Q: What does HSE06 hybrid DFT give for Li-site Cd in MnLiO₂ (Fddd) (site fraction 1/8)?
A: The theoretical widest DOS gap near the Fermi level EF is 1.829 eV, the theoretical ε(lowest unoccupied) − ε(highest occupied) is 1.829 eV, the total spin moment per cell is 1 Bohr magnetons and the max. atomic spin moment ms is 4.353 Bohr magnetons.

Q: What does HSE06 hybrid DFT give for Se-site P in AlZnAsSe (R3m) (site fraction 1/7)?
A: The theoretical widest DOS gap near the Fermi level EF is 2.452 eV and the theoretical ε(lowest unoccupied) − ε(highest occupied) is 0.000 eV.

Q: What does HSE06 hybrid DFT give for Se-site Bi (site 4 of 4) in Cd₂MgSSe₂ (Cm) (site fraction 1/12)?
A: The theoretical widest DOS gap near the Fermi level EF is 0.895 eV, the theoretical ε(lowest unoccupied) − ε(highest occupied) is 0.895 eV, the total spin moment per cell is 1 Bohr magnetons and the max. atomic spin moment ms is 0.319 Bohr magnetons.

Q: What does rSCAN give for In-site Zn in delafossite InCuO₂ (R-3m) (site fraction 1/7)?
A: The theoretical widest DOS gap near the Fermi level EF is 0.810 eV and the theoretical ε(lowest unoccupied) − ε(highest occupied) is 0.000 eV.

Task: estimate the r2SCAN meta-GGA result for Se substituting for S (next to 2 Th) in Cs2ThH2S4 (P-1) (1 in 16).
Answer: theoretical widest DOS gap near the Fermi level EF 2.971 eV and theoretical ε(lowest unoccupied) − ε(highest occupied) 2.971 eV

Task: estimate the HSE06 hybrid DFT result for the neutral H interstitial in Bi₂Pb₂S₃Po₂ (P-3m1) (supercell size: 36 atoms) (remark: doubtful: the cell's symmetry or starting geometry may have kept it from a lower structure).
Answer: theoretical widest DOS gap near the Fermi level EF 0.460 eV, theoretical ε(lowest unoccupied) − ε(highest occupied) 0.460 eV, total spin moment per cell 1 Bohr magnetons and max. atomic spin moment ms 0.598 Bohr magnetons

Q: What does DD-PBE0 give for Ti-site Sr in rhombohedral TiBaO₃ (site fraction 1/7) (remark: doubtful: the moment doesn't fit the electron count, so bands are partly filled on this k-mesh)?
A: The theoretical widest DOS gap near the Fermi level EF is 3.708 eV, the theoretical ε(lowest unoccupied) − ε(highest occupied) is 0.000 eV, the total spin moment per cell is 1.25 Bohr magnetons and the max. atomic spin moment ms is 0.141 Bohr magnetons.
Experimentally, undoped TiBaO3 (P4mm) has a band gap of 3.4 eV.

Q: What does GW (G₀W₀@PBEsol) give for Si-site Pb in chalcopyrite ZnSiP₂ (Pb doping level: 25%)?
A: The theoretical widest DOS gap near the Fermi level EF is 1.187 eV and the theoretical ε(lowest unoccupied) − ε(highest occupied) is 1.187 eV.
Measurements on undoped ZnSiP2 (chalcopyrite, I-42d) find a band gap of 2.07 eV.